Crystal	Space group	Case	Theory	Remark	Result
ZrMo₄	I4/m, no. 87	(100) surface, film thickness 10.7 Å	PBEsol	-	DOS within ~0.2 eV of EF 0.907 states/eV per atom
wolframite-type NiWO₄	-	Sb at the W position, 12.5% Sb substitution	N12	not the ground state	total spin magnetic moment of the cell 15 Bohr magnetons; largest local magnetic moment (spin contribution) 1.480 Bohr magnetons
Sc₂S	P6₃mc, no. 186	neutral vacant Sc site (site 2 of 2), 24-atom simulation cell	r2SCAN	-	DOS within ~0.4 eV of EF 0.879 states/eV per atom
In2GaPAs2	Pm	Sn substituting for As (site 4 of 4), 1 in 8	vdW-DF2	doubtful: it includes the strain energy of another functional's geometry	energy of substitution 1.15 eV
V₈Au	I4/mmm, no. 139	(110) surface, film thickness 18.8 Å	r2SCAN	-	nearest-neighbor distance averaged over all atoms 2.539 angstrom; film thickness t from the outermost nuclear positions 17.00 angstrom; minimum atomic pair distance r_min 2.443 angstrom
Li4CuNBr2	Immm	-	HSE06	doubtful	electron effective mass m* 0.47 m0
VRuFePt	Pmmm	-	PBEsol	doubtful	DOS within ~0.4 eV of EF 0.886 states/eV per atom; spin polarization near EF -19.82 %; largest local magnetic moment (spin contribution) 1.798 Bohr magnetons
HfZrS3	C2/m	-	MS-PBEl	doubtful: it includes the strain energy of another functional's geometry	ΔEf -1.58 eV/atom
Sc4Ni5Zn	P4/mmm	(110) surface, 6.6 Å film	PBEsol	-	calculated electronic band gap 0.00 eV
LaCoSb₂	P4/nmm, no. 129	-	HSE03	-	calculated electronic band gap 0.00 eV
HfPdIn	P31m	-	OFR2	-	DOS within ~0.4 eV of EF 0.463 states/eV per atom
La₂Y₃Pt₂	P1̄, no. 2	-	PBEsol	-	DOS within ~0.4 eV of EF 1.125 states/eV per atom